Computed values

Task: estimate the r²SCAN+rVV10 shifted to the HSE06 gap result for C9H16B10O (P-1).
Answer: n (λ = 589 nm, E at 50° to c) 1.72, refractive index na at 589 nm 1.87 and n (λ = 589 nm, E at 40° to c) 1.93